Computed values

Within MACE-MPA-0 (machine-learned potential), a neutral Y vacancy in YFeC (P42/mmc) (24-atom cell, from the pure elements) is found to have a formation energy E$_f$ of 4.2 eV.

Within PBEsol, a neutral Al-on-Ga antisite defect (site 5 of 5) in Ga$_5$AlAs$_3$Sb$_3$ (Pm, #6) (24 atoms per supercell, pure elements as reference) (remark: doubtful) is found to have a formation energy E$_f$ of -0.1 eV.

Within PBEsol, a neutral Zn-site vacancy (site 1 of 2) in ordered Cd$_{0.25}$Zn$_{0.75}$O (R$\bar{3}$m, #166) (32 atoms per supercell, pure elements as reference) is found to have a formation energy E$_f$ of 4.3 eV.

Within r2SCAN, a neutral Ga self-interstitial in CsSnGaF$_6$ (P1, #1) (27 atoms per supercell, pure elements as reference) (remark: doubtful: it includes the strain energy of another functional's geometry) is found to have a formation energy E$_f$ of 2.0 eV.

A neutral Rh-on-Al antisite defect (8-fold site) in Rh$_3$NiAl$_4$ (P4/mmm, #123) (32 atoms per supercell, pure elements as reference) was studied in r2SCAN, where its formation energy E$_f$ equals 3.1 eV.

A neutral Hg-on-Se antisite (next to 3 Hg and 1 Zn) in CdHg6ZnSe8 (P-42m) (32-atom cell, from the pure elements) was studied in SG4 (remark: doubtful: it includes the strain energy of another functional's geometry), where its formation energy E$_f$ equals 1.8 eV.

A neutral Pt-site vacancy in ZrPtSe$_2$Te$_2$ (P$\bar{3}$m1, #164) (24 atoms per supercell, pure elements as reference) was studied in r2SCAN (remark: doubtful: it includes the strain energy of another functional's geometry), where its formation energy E$_f$ equals 2.8 eV.

Within GAM, a neutral Mn self-interstitial in Mg$_{14}$MnBi (P$\bar{6}$m2, #187) (32 atoms per supercell, pure elements as reference) (remark: doubtful: it includes the strain energy of another functional's geometry) is found to have a formation energy E$_f$ of 3.0 eV.